With HSE06, we obtain for RbAsF6 (space group R-3) a theoretical lowest direct bandgap of 8.25 eV and a theoretical band-gap energy (incl. SOC) of 8.25 eV. With r2SCAN, we obtain for Mn3Fe (space group Cmcm) an unscreened Drude plasma energy of 3.09 eV, a minimum principal-axis bare plasma energy ħω_p,min of 2.44 eV, a solar absorptance of an opaque sample of 41 %, a luminous transmittance of a 10 nm thick film of 18 % and an absorptive part ε2 of the interband dielectric function averaged from 800 to 2500 nm of 39. With r2SCAN+U, we obtain for Li3Cr4O8 (space group R-3m, #166) a me* in the ab plane of 20 m_0 and an electron effective mass along c of 27 m_0. With r2SCAN+SOC, we obtain for Cs4SnGe3Cl12 (space group Im-3m, #229) a valence-band spin splitting of 0.00 meV, a valence-band spin-splitting coefficient α of 0.00 eV Å, a conduction-band spin-orbit splitting ΔSO of 0.27 eV, an energy separation of the spin-split conduction bands of 0.00 meV and a SOC-induced spin-splitting parameter α (conduction band) of 0.00 eV Å. With r2SCAN+U, we obtain for Ba3CrO5 (space group I4/mcm, #140) a me* of 1.30 m_0. With r2SCAN, we obtain for Na5OsO6 (space group C2/m, #12) an electron m* at 11° relative to [10−1] of 2.3 m_0, an electron m* at 12° relative to [101] of 5.5 m_0 and a conduction-band effective mass along b of 9.4 m_0. Calculations on AcScGa2O6 (space group R-3, #148) with r2SCAN yield an in-plane (ab) hole effective mass of 3.7 m_0 and an effective hole mass along the crystallographic c axis of 1.6 m_0. With r2SCAN, we obtain for Pd6Au2Ga (space group P42/mnm) an unscreened Drude plasma energy of 4.46 eV, a minimum principal-axis bare plasma energy ħω_p,min of 3.81 eV, a −ε1/ε2 at 633 nm of 0.42, a solar absorptance of an opaque sample of 35 %, a luminous transmittance of a 10 nm thick film of 27 % and a width of the hyperbolic frequency range of 0.00 eV. With r2SCAN+U, we obtain for Fe5P6TeO24 (space group P1, #1) a single-crystal elastic constant C11 of 145 GPa, a single-crystal elastic constant C12 of 95.0 GPa, a single-crystal elastic constant C13 of 89.5 GPa, a single-crystal elastic constant C22 of 174 GPa, a single-crystal elastic constant C23 of 85.6 GPa and a single-crystal elastic constant C33 of 201 GPa. Calculations on LiMgBrCl2 (space group P21/m) with r2SCAN+rVV10 yield a mean atoms-in-molecules (AIM) basin volume for Li of 3.7 Å3, a mean atoms-in-molecules (AIM) basin volume for Mg of 5.6 Å3, a mean atoms-in-molecules (AIM) basin volume for Br of 35.7 Å3 and a mean atoms-in-molecules (AIM) basin volume for Cl of 31.8 Å3. With r2SCAN, we obtain for SrNiNpS3 (space group Cmcm) a number of electrons in occupied 3d states per Ni atom of 8.9, a DOS-weighted average of E − E_VBM over occupied Ni 3d states of -1.38 eV, a number of electrons in occupied 6d states per Np atom of 2.4, a number of electrons in occupied 5f states per Np atom of 4.1, a DOS-weighted average of E − E_VBM over occupied Np 5f states of -1.15 eV and a number of electrons in occupied 3p states per S atom of 4.7. Calculations on Li5Ba2As3 (space group Cmc2_1, #36) with r2SCAN yield a mean atoms-in-molecules (AIM) basin volume for Li of 4.1 Å3, a mean atoms-in-molecules (AIM) basin volume for Ba of 31.4 Å3 and a mean atoms-in-molecules (AIM) basin volume for As of 51.5 Å3. With r2SCAN+rVV10, we obtain for C5H6AgNO3 (space group P2_1, #4) a me* of 2.90 m_0. Calculations on Y4CuSn8 (space group Pmm2, #25) with r2SCAN yield a mean net atomic charge of Y from Bader analysis of 1.58 e, a mean net atomic charge of Cu from Bader analysis of -0.51 e and a mean net atomic charge of Sn from Bader analysis of -0.73 e. With r2SCAN, we obtain for Fe4Ni7Pt (space group P-1, #2) a V/N of 11.5 A^3/atom. Calculations on La6Cu2Au (space group Immm, #71) with r2SCAN yield a Drude plasma frequency of 1.79 eV, a square root of the mean-square Fermi velocity of 1.88 ×10⁵ m/s, a ρ0λ product of 32.1 ×10⁻¹⁶ Ω m², a lowest Drude plasma frequency of 1.68 eV, a largest principal value of ωp of 1.95 eV and a figure of merit ρλ along the optimal transport axis of 26.8 ×10⁻¹⁶ Ω m². With HSE06+SOC, we obtain for Ge5As2Te8 (space group P-3m1, #164) an effective mass of holes mh along the highest-mass direction of 5.2 m_0, a valence band DOS mass of 0.17 m_0 and an effective valence band density of states (300 K) of 1.8e+18 cm^-3. With r2SCAN, we obtain for BaGaN (space group Cmcm, #63) a single-crystal elastic constant C11 of 67.4 GPa, a single-crystal elastic constant C12 of 29.2 GPa, a single-crystal elastic constant C13 of 34.0 GPa, a single-crystal elastic constant C22 of 132 GPa, a single-crystal elastic constant C23 of 47.4 GPa and a single-crystal elastic constant C33 of 100 GPa. With r2SCAN+rVV10, we obtain for Fr2UTe3 (space group C2/m, #12) a V/N of 45.1 A^3/atom. With r2SCAN, we obtain for Sc2Ti3Zn2 (space group R3m, #160) a resistivity × MFP, worst axis of 34.2 ×10⁻¹⁶ Ω m² and a spin polarization of the current of -16 %. With r2SCAN+rVV10, we obtain for FrAgCu2Se2 (space group C2/m) a conduction-band effective mass along b of 0.34 m_0, an electron effective mass along [100] of 0.40 m_0 and an electron effective mass perpendicular to the ab plane of 3.2 m_0. Calculations on SrLaAgSe3 (space group Cmcm, #63) with r2SCAN+rVV10 yield an effective hole mass along the crystallographic c axis of 0.84 m_0, a hole effective mass along a of 1.1 m_0 and a hole mass along the b-axis of 1.7 m_0. With r2SCAN, we obtain for MgZr5Rh6 (space group Immm, #71) an absorptive part ε2 of the interband dielectric function averaged from 800 to 2500 nm of 32. With r2SCAN, we obtain for PdAg2Zn5 (space group I4/mmm, #139) a rigidity modulus of 31.3 GPa, an E-modulus of 86.2 GPa, a Poisson's ratio ν of 0.38, a crystal density of 9.15 g/cm3, a bulk modulus of 118 GPa and a universal elastic anisotropy index of 6.5. With r2SCAN+U+rVV10, we obtain for Mn3VBr8 (space group R-3m) a V/N of 26.6 A^3/atom. Calculations on Sc2Mg3Al2 (space group Cmmm) with r2SCAN yield an unscreened Drude plasma energy of 3.32 eV, a minimum principal-axis bare plasma energy ħω_p,min of 2.59 eV, an energy of the lowest plasmon mode of 13.27 eV, a −ε1/ε2 at 633 nm of 0.56, a solar absorptance of an opaque sample of 32 % and a luminous transmittance of a 10 nm thick film of 23 %. Calculations on Zr6Pd5Au (space group C2/m, #12) with r2SCAN yield a Re(ε) at 633 nm of -8.1 and an imaginary part of the relative permittivity at 633 nm of 12. Calculations on Mg5Ag6Sn (space group Cmmm) with r2SCAN yield a DOS at the Fermi level (SOC included) of 0.22 per eV per atom. With r2SCAN, we obtain for Na3Cr3SiS8 (space group R-3m, #166) an in-plane (ab) hole effective mass of 1.8 m_0 and an effective hole mass along the crystallographic c axis of 35 m_0. Calculations on PbBi2MgO6 (space group R3, #146) with r2SCAN yield a number of electrons in occupied 6s states per Pb atom of 0.9, a DOS-weighted average of E − E_VBM over occupied Pb 6s states of -7.25 eV, a number of electrons in occupied 6p states per Pb atom of 0.9, a DOS-weighted average of E − E_VBM over occupied Pb 6p states of -3.80 eV, a number of electrons in occupied 6s states per Bi atom of 1.8 and a DOS-weighted average of E − E_VBM over occupied Bi 6s states of -8.22 eV. With r2SCAN, we obtain for Pd9AgSb2 (space group P4/mmm, #123) a V/N of 16.0 A^3/atom. With r2SCAN+rVV10, we obtain for Ba2SnBi4 (space group I4/mmm, #139) a resistivity × MFP, worst axis of 34.4 ×10⁻¹⁶ Ω m².